First-principles data

| Crystal | System | Method | Remark | Result |
|---|---|---|---|---|
| ZnO (space group P63mc) with 2.08% Ce occupancy of the Zn sites (8.8×10²⁰ Ce atoms per cm³) | periodic charge-neutral dopants, lattice of the undoped crystal from r2SCAN, site point group m, no spin-orbit coupling | TASK on r2SCAN geometries | not checked against measurements; another form is close in energy, and other methods may prefer it; the relaxation didn't fully converge | penetration of the Fermi level into the rigid conduction band of the undoped host filled with as many electrons 0.979 eV; rigid-band density of states at the Fermi level of the undoped host at the same electron concentration 1.7e+21 per eV per cm³ |
| reaction 5 Ti(CH3)Cl3(g) + 3 SiCl4(g) + 16 H2(g) → Ti5Si3(s) + 5 CH4(g) + 27 HCl(g) | - | RPBE//rev-vdW-DF2 | this method missed its lab check, putting depositions too far uphill | electronic contribution to the reaction energy 16.32 eV; free energy of reaction, ΔGr, at 200 °C and a partial pressure of 1 bar for each gas 11.71 eV; free energy of reaction, ΔGr, at 300 °C and a partial pressure of 1 bar for each gas 10.64 eV; free energy of reaction, ΔGr, at 400 °C and a partial pressure of 1 bar for each gas 9.59 eV |
| O_i in a-In2O3 | where, in charge state 0, a peroxide bond joins an O with 2.12 and 2.20 Å bonds to In and an O with 2.17 and 2.21 Å bonds to In, EF at the conduction band bottom, referenced to half the energy of O2 | r²SCAN | a learned potential made the glass; not checked against measurements, and a related check on crystals missed; one site in one model; includes a lasting rearrangement of the glass | defect formation energy E^f[X^q] for q = -2 -0.74 eV |
| interstitial Co atom in a-SiO2 with an OH:Si ratio of 1:6 | q = 0, ensemble mean over amorphous models, lowest-energy site in each | PBEsol on r2SCAN geometries | not checked against measurements; the glass is a bond-switching model | heat of solution relative to bulk Co 3.39 eV; E_sol (ref. free Co atom) -2.43 eV |
| bixbyite dysprosia | copper on the dysprosium site, site 8a, first coordination shell 6 × O, average site–O distance 2.28 Å | HSE | - | minimum Cu–O interatomic distance in charge state -1 2.08 angstrom; Cu off-site displacement, q = -1 0.00 angstrom; minimum Cu–O interatomic distance in charge state -2 1.87 angstrom; Cu off-site displacement, q = -2 1.09 angstrom |
| gas-phase reaction Ir(iPr-amd)3 + H2O → Ir(OH)(iPr-amd)2 + HiPr-amd | iPr-amd: N,N'-diisopropylacetamidinato | PBE0-D3(BJ) | not checked against measurements; the saddle lies below the separated products; the barrier from the reactants' complex may be much higher | ΔS^‡ of the elementary step at 298 K and 1 bar, vs. separated reactants -141 J/(mol K) |
| zinc-blende GaP | V_P–Te_P, charge state 0 | r²SCAN | such values missed their lab check, which had only other elements; one k-point can split like atoms by about 0.3 eV | initial-state P 2p BE shift vs. the perfect crystal (avg. of 2 atoms, 4.0 Å from defect center) 0.08 eV; Ga 2p initial-state CLS (binding-energy scale, perfect-crystal reference) of one atom at a distance of 4.3 Å from the defect centre 0.38 eV; initial-state P 2p BE shift vs. the perfect crystal (avg. of 3 atoms, 5.0 Å from defect center) -0.13 eV; P 2p initial-state CLS (binding-energy scale, perfect-crystal reference) of one atom at a distance of 5.4 Å from the defect centre 0.10 eV; Ga 2p initial-state CLS (binding-energy scale, perfect-crystal reference) of one atom at a distance of 5.6 Å from the defect centre -0.20 eV |
| amorphous oxide with a metal composition of In:Ga:Zn = 10:1:1 | O atom (neighbours In at 2.06 Å (which has 5 O), In at 2.09 Å (6 O), In at 2.09 Å (6 O); 2.95 Å from the defect) at an O vacancy (charge 0; the missing O was bonded to 4 In; nearest metals In at 1.7 Å, In at 2.0 Å, In at 2.5 Å, In at 2.9 Å and Zn at 3.7 Å) | LAK with a full core hole on r2SCAN geometries | such values missed their lab check; a learned potential made the glass | defect-induced shift of the same atom's O K-edge onset -0.34 eV; ΔE_centroid (O K-edge XAS, relative to the same atom without the defect) -0.07 eV |
| gallium dangling bond back-bonded to three nitrogen atoms near the interface of Al2SiO5 with the (0001) surface of GaN | 0.9 Å into the GaN from interface 1, the Ga face, (0001), of GaN against Al2SiO5, total charge 0, reaction: among the atoms of Ga• + H2, a step that breaks H-H and forms Ga-H | LC-ωPBE | one path at one site in one model; the end was held apart, and is no minimum; not checked against measurements | energy of the reaction-path end point relative to the neutral dangling bond and H2 at infinite separation 1.44 eV |
| gaseous Y(iPr-fmd)3 | name: tris(N,N'-diisopropylformamidinato)yttrium | B2GP-PLYP-D3(BJ)//ωB97X-D3(BJ) | not checked against measurements | VIE 7.28 eV; IP_ad 6.89 eV |
| Zr(NEtMe)4 adsorbed on Ge(100)-(2×1), with one Cl on each dimer atom | coverage 0.39 × 10¹⁴ cm⁻², molecular state | r2SCAN+rVV10 | not checked against measurements; the gap nearly closes, so it's sensitive to the cell and method; at best metastable, as a reacted form is lower in r2SCAN+rVV10 | binding energy to the surface (negative if bound) -0.72 eV |
| amorphous hydrogenated silicon with 10 at.% hydrogen content (simulated as H12Si108) | reaction Si-Si + H2S → Si-SH + H-Si of one molecule with one Si-Si bond, at one representative 2.36 Å bond, attacked Si coordinated to 4 Si, leaving Si coordinated to 4 Si at 88°, 102° and 111° to that bond | PBE0-D3(BJ) on r2SCAN+rVV10 geometries | not checked against measurements; a learned potential made the glass; other bonds change too; some cells of the glass have a lower form | E(pre-reaction complex) − E(empty glass) − E(free molecule) 1.85 eV |